Computed values

unsupported (101) nanosheet comprising 6 cationic layers of t-Hf0.5Zr0.5O2 (P42/nmc), indexed on a 3.6 × 3.6 × 5.2 Å cell, Hf and Zr in alternate planes, with 2 H2O taken up on each face per 45 Å² cell | one-shot HSE06 on r2SCAN+rVV10 orbitals and geometries (remark: not checked against measurements; sensitive to the arrangement of H; the k-mesh can miss a band edge) | E_vac − E_CBM(bulk) at the surface with the higher vacuum level 1.84 eV | electron affinity from the bulk CBM at the surface with the lower vacuum level 1.68 eV
free-standing (001) slab of antipolar orthorhombic (Pbca) HfO2 with 6 cation layers, indexed on a 10.0 × 5.2 × 5.0 Å cell, with 2 H2O taken up on each face per 52 Å² cell | one-shot HSE06 on r2SCAN+rVV10 orbitals and geometries (remark: not checked against measurements; sensitive to the arrangement of H; the k-mesh can miss a band edge) | E_vac − E_CBM(bulk) at the surface with the higher vacuum level 2.10 eV | electron affinity from the bulk CBM at the surface with the lower vacuum level 1.71 eV